DFT results

PET-MAD, harmonic, on a structure that the potential relaxed and DFT didn't gives NiIn2O5 in P42/mbc, No. 135 a wavenumber of the lowest-lying q = 0 optical phonon computed with an ML potential (negative for an unstable mode) of -18 cm^-1, a ML-potential frequency of the top Gamma-point phonon excluding the LO shift of 725 cm^-1, a lowest phonon frequency at cell-doubling wavevectors from a machine-learning potential (negative if imaginary) of -25 cm^-1, a largest imaginary phonon frequency from a machine-learning potential (given as negative, 0 if none) of -25 cm^-1 and a MLIP maximum phonon frequency of 725 cm^-1.
r2SCAN gives the (210) Ba3SrTa2Mo2O12 surface in Pn-3m, No. 224 (remark: may be polar) a γ_surf of 1.6 J m-2.